Computed values

CaMg11Al [C2/m]; r2SCAN; mean atomic volume: 23.5 Å³/atom